{"compound": "HfSiO4", "space_group": "I4_1/amd, no. 141", "system": "interstitial hydrogen, charge -1, C2h symmetry, local vibrational mode: the highest of 2", "method": "RPBE at r²SCAN's lattice", "remark": "rough, as the stretch pulls hard on its neighbours", "harmonic vibrational frequency [cm^-1]": 2189}
{"compound": "the gas-phase dissociative electron attachment e⁻ + Ru(NMe2) → Ru + NMe2⁻", "method": "B2GP-PLYP-D3(BJ)//ωB97X-D3(BJ)", "remark": "not checked against measurements; an atom's spin-orbit lowering may be too small", "thermochemical threshold at 0 K [eV]": 1.83}